DFT results

The (0001) surface of LiTh4Sb2Te3 (P63/mmc) was studied in r²SCAN+rVV10, where its electron work function equals 3.2 eV.
Within GGA-PBE, a (111)-oriented surface of ThPt (Cmcm) is found to have an electron work function of 3.2 eV.
A (10$\bar{1}$0)-oriented surface of IrB$_{2}$ (P6$_{3}$/mmc) was studied in r²SCAN+rVV10, where its electron work function equals 5.3 eV.
the (211) AuBa₃N surface (Pm3̄m, #221) was studied in r²SCAN+rVV10, where its electron work function equals 2.3 eV.
Within GGA-PBE, a (110)-oriented surface of La$_{3}$Ge (Pm$\bar{3}$m) is found to have an electron work function of 2.5 eV.
Within r²SCAN, the (10-12) surface of SmPdP (P63/mmc) is found to have an electron work function of 3.3 eV.
Within r²SCAN+rVV10, the (001) surface of HfPd (Pmma) is found to have an electron work function of 4.1 eV.
A (100)-oriented surface of LaPdSi$_{3}$ (I4mm) was studied in r²SCAN, where its electron work function equals 3.7 eV.
Within r²SCAN, a (0001)-oriented surface of MgAu$_{3}$ (P6$_{3}$/mmc) is found to have an electron work function of 4.7 eV.
Within r²SCAN+rVV10, a (110)-oriented surface of Ra$_{3}$Ir$_{4}$Sn$_{4}$ (I$\bar{4}$3m) is found to have an electron work function of 2.1 eV.
A (10$\bar{1}$)-oriented surface of WS$_{3}$ (P2$_{1}$/m) was studied in r²SCAN+rVV10, where its electron work function equals 5.8 eV.
A (10$\bar{1}$0)-oriented surface of CoAuSn$_{2}$ (P$\bar{3}$m1) (spin polarization neglected) was studied in r²SCAN+rVV10, where its electron work function equals 4.5 eV.
A (100)-oriented surface of NbRh (Pmma) was studied in r²SCAN+rVV10, where its electron work function equals 4.4 eV.
Within GGA-PBE, a (112)-oriented surface of LaNi$_{2}$P$_{2}$ (I4/mmm) (spin polarization neglected) is found to have an electron work function of 3.6 eV.
Within r²SCAN, a (110)-oriented surface of AcAlSi (Imma) is found to have an electron work function of 3.4 eV.
Within r²SCAN, a (10$\bar{1}$1)-oriented surface of K$_{2}$Pd$_{3}$Ge (R$\bar{3}$m) is found to have an electron work function of 2.0 eV.